Calculated properties

formula  space group  functional  volume per atom [Å³ per atom]
triclinic Cr₂Se₂S  P-1  r2SCAN+rVV10  18.8